Simulation summary

Task: estimate the r2SCAN+rVV10//rev-vdW-DF2 result for COOH on Cl-precovered Mo(110) (5.3 Cl/nm²) (lateral cell area: 1.12 nm²) (remark: the same calculation in rev-vdW-DF2 missed its lab check on clean surfaces).
Answer: formation energy relative to H2O(g), CH4(g) and H2(g) 1.00 eV and change in adsorbate binding energy from the clean surface (positive = weakened, negative = strengthened) 0.39 eV

Task: estimate the HSE result for amorphous indium gallium zinc oxide (In:Ga:Zn = 2:1:2 in atomic ratio) with interstitial chlorine (at a site where it rests at charge -1 as a chloride ion, with Cl bonded to Zn at 2.45 Å, In at 2.58 Å, Zn at 2.63 Å, In at 2.76 Å, Fermi level at the conduction band minimum, against ½Cl2) (remark: a learned potential made the glass; not checked against measurements; one site in one model).
Answer: defect formation energy, q = -1 -0.40 eV

Q: What does DD-PBE0 give for amorphous indium gallium zinc oxide (In:Ga:Zn = 2:2:1 in atomic ratio) with interstitial chlorine (where at charge -1 it settles as chloride, Cl forming 2.59 Å and 2.74 Å bonds to In, Fermi level at the bottom of the conduction band, ½Cl2 as the reference state) (remark: a learned potential made the glass; not checked against measurements; one site in one model)?
A: The defect formation energy, q = -1 is -1.89 eV.

Q: What does rev-vdW-DF2 give for Ru(C2H5)Cl(CO)3 on Ru(0001) (remark: this method missed its lab check; a ligand is bound by another atom than usual)?
A: The energy of formation from Ru(s), CH4(g), H2O(g), HCl(g) and H2(g) is 3.50 eV.

Q: What does r²SCAN give for interstitial F in amorphous Ga-Zn oxide (Ga:Zn = 2:1) (at a site where it rests at charge -1 as a fluoride ion, with F bonded to Ga at 1.96 Å, Zn at 1.99 Å, Fermi level at the conduction band minimum, against ½F2) (remark: a learned potential made the glass; not checked against measurements; one site in one model)?
A: The defect formation energy, q = -1 is -3.31 eV.

Task: estimate the HSE result for an O vacancy near the interfaces of HfO2 over SiO2 on Si(110) (2.5 Å into the amorphous SiO2 from interface 1, the upper (110) face of Si against SiO2, at a site bonded to 2 Si, Fermi level at the VBM of Si, against O2 molecules) (remark: one site in one model; not checked against measurements).
Answer: formation energy (q = 0) 4.30 eV

Task: estimate the r2SCAN+rVV10//rev-vdW-DF2 result for CCCHCO on Co(0001) (remark: the same calculation in rev-vdW-DF2 missed its lab check; its magnetic state may differ from rev-vdW-DF2's).
Answer: formation energy relative to CH4(g), H2O(g) and H2(g) 6.53 eV

Q: What does r2SCAN+rVV10//rev-vdW-DF2 give for WI on W(110) (remark: the same calculation in rev-vdW-DF2 missed its lab check; a pose with a barely broken bond is lower; some starts fell apart, so it may be short-lived)?
A: The formation energy, ΔE_form, using solid W, HI gas and H2 gas as references is -0.85 eV.

Task: estimate the rev-vdW-DF2 result for Al/Sc-terminated Al3Sc(111) with adsorbed CCC (remark: this method missed its lab check).
Answer: formation energy w.r.t. CH4(g) + H2(g) 5.00 eV

Task: estimate the RPBE//rev-vdW-DF2 result for Ni(EtCp) adsorbed on Ni/Si-terminated NiSi(010) (axes b < a < c) (remark: the same calculation in rev-vdW-DF2 missed its lab check).
Answer: formation energy, ΔE_form, using solid Ni, CH4 gas and H2 gas as references 7.19 eV

Task: estimate the RPBE//rev-vdW-DF2 result for SiH3 adsorbed on a silicon-terminated C54 TiSi2(111) surface already carrying 4.4 CH3CH(CH3)O per square nanometer (lateral cell area: 1.36 nm²) (remark: the same calculation in rev-vdW-DF2 missed its lab check on clean surfaces; the surface itself rearranges; an adsorbed state may be short-lived; the layer has a lower arrangement that the search missed; the search may have missed a lower arrangement of the layer).
Answer: formation energy w.r.t. SiH4(g) + H2(g) 1.12 eV and change in adsorbate binding energy from the clean surface (positive = weakened, negative = strengthened) 1.10 eV

Q: What does RPBE//rev-vdW-DF2 give for CH2CNC on Ir(111) (remark: the same calculation in rev-vdW-DF2 missed its lab check)?
A: The formation energy relative to CH4(g), NH3(g) and H2(g) is 5.58 eV.

Q: What does r²SCAN give for interstitial C near the interface of SiO2 on the polar faces of 4H-SiC (2.1 Å into the amorphous SiO2 from interface 1, the Si face, (0001), of 4H-SiC against SiO2, bonded to 1 O at charge +2, bonded to 1 H + 1 O + 1 Si at charge -1, Fermi level at the VBM of 4H-SiC, against graphite) (remark: one site in one model; the defect moves or rebonds away from this site; not checked against measurements)?
A: The formation energy (q = 0) is 2.78 eV and the formation energy (q = -1) is 5.87 eV.

Task: estimate the HISS result for an N vacancy near the interface of Si3N4 on the polar faces of Al0.25Ga0.75N (Al0.25Ga0.75N(000-1)/a-Si3N4, N face, interface 2, 5.3 Å into a-Si3N4, site coordinated by 3 Si, Fermi energy at the Al0.25Ga0.75N valence-band edge, vs. N2 molecules) (remark: one site in one model; includes a wider rearrangement of the stack; not converged with the cell's size; not checked against measurements).
Answer: formation energy (q = +3) -6.86 eV

Q: What does optB88-vdW//rev-vdW-DF2 give for BN on Rh(211) (remark: the same calculation in rev-vdW-DF2 missed its lab check)?
A: The formation energy relative to BH3(g), NH3(g) and H2(g) is -1.82 eV.

Task: estimate the HSE result for oxygen interstitial in a-In2O3 (at a site where it rests at charge 0 as a peroxide ion, with O bonded to In at 2.15 Å, In at 2.40 Å, and O bonded to In at 2.20 Å, In at 2.23 Å, In at 2.26 Å, Fermi level at the conduction band minimum, against ½O2) (remark: a learned potential made the glass; not checked against measurements, and a related check on crystals missed; a single hole may be bound too weakly; one site in one model).
Answer: defect formation energy, q = -1 1.12 eV